F on O's site in amorphous In-Zn oxide (In:Zn = 5:1) (charge -1, as a fluoride ion, with two electrons trapped near it, with F bonded to In at 2.16 Å, In at 2.18 Å, In at 2.57 Å) was studied in DFT-r2SCAN (remark: a learned potential made the glass; in a larger cell the conduction band may take its electrons), where its highest harmonic wavenumber of the defect's atoms, with the host held equals 414 cm-1 and its Bader charge of that F equals -0.82 e.

Within HSE06-D3(BJ)//r2SCAN+rVV10, the reaction Ni* + 2 Cl* + HI(g) → Ni vacancy + NiClI(g) + HCl(g) at a top Ni atom (originally bonded to 5 Cl) on NiCl2(10-14) (1.44 nm² cell) (remark: r2SCAN+rVV10 missed its lab check on which materials etch) is found to have an overall reaction energy per atom removed of 3.07 eV.

atomic N adsorbed on bare cubic TaN(100), distorted (surface concentration 0.65E14 cm-2) was studied in rev-vdW-DF2 (remark: the thin slab distorts; the surface is metastable, as it has a lower form; a bond of the surface opens), where its shortest bond from adsorbate N to surface Ta equals 1.73 Å.

Rh_3 cluster on the bare WC(0001) surface with W as the outermost layer (lowest in energy among the flat-lying isomers) was studied in r2SCAN+rVV10, where its shortest Rh-Rh distance within the cluster equals 2.81 Å, its shortest distance to a surface W atom equals 2.45 Å, its net Bader charge on the cluster equals -1.84 e, its net Hirshfeld spin moment on the cluster equals 0.0 μB and its adhesion energy against the free cluster frozen in this shape (positive if bound) equals 15.26 eV.